First-principles data

Task: estimate the PET-OMat-S (machine-learned potential) result for InY3C (Pm-3m).
Answer: mean atomic volume 23.8 Å^3/atom

Q: What does SevenNet-0 (machine-learned potential) give for Sn2ZnMgO6 (R3) (remark: without LO-TO splitting)?
A: The highest optical phonon frequency at Γ is 585 cm⁻¹.

Task: estimate the GFN1-xTB (tight binding) result for 14H-SiC (P3m1) (+0.8% uniaxial strain along [1-100]) (remark: doubtful).
Answer: electron effective mass 0.62 m_0
As measured, unstrained SiC (alpha, wurtzite, P63mc) has an electron mass of 0.6 m_e (300 K).

Q: What does PET-OMAD-S (machine-learned potential) give for SnZnAg6 (Pmm2) (-2.4% (100) biaxial strain)?
A: The strain energy per atom is 10.94 meV per atom and the ⟨σ_∥⟩ (tension positive) is -4.490 GPa.

Q: What does HSE06 hybrid DFT give for GaInSc4N6 (Pm)?
A: The theoretical E_gap is 2.18 eV.

Q: What does GGA-PBEsol give for Pt8GeSi7 (Pm) (+1.5% shear strain between [100] and [001])?
A: The density of states N(E) averaged over approximately E_F ± 0.4 eV is 0.255 states/eV per atom, the strain energy per atom is 1.062 meV per atom and the shear stress is 1.512 GPa.

Q: What does GGA-PBEsol give for hexagonal Na3Sb (P63/mmc) (+1.5% biaxial strain in the (0001) plane)?
A: The (0001) out-of-plane strain is -0.264 %.

Q: What does GGA-PBEsol give for VZn2Al (P4/mmm) (-2% biaxial strain in the (100) plane)?
A: The mean atomic volume is 13.2 Å^3/atom.

Q: What does GGA-PBEsol give for HfSi3O8 (C222) (remark: doubtful: two programs disagree under PBEsol)?
A: The hole effective mass m_h* harmonically averaged over directions is 3.137 m_0.

Task: estimate the TPSS result for cubic rubidium manganese trifluoride (+2% (001) biaxial strain).
Answer: electron effective mass 0.48 m_0

Task: estimate the GGA-PBEsol result for P2-type sodium cobalt oxide.
Answer: mean atomic volume 9.3 Å^3/atom

Task: estimate the HSE06 hybrid DFT result for a 2D sheet of InB2N3 (uniaxially strained in-plane by +0.75%, normal to a shortest lattice vector).
Answer: EA 1.57 eV